crystal & space group & case & functional & surface energy [J/m²] \\
\hline
La2RuIr3 & P-3m1 & (0001) surface & r²SCAN+rVV10 & 1.9 \\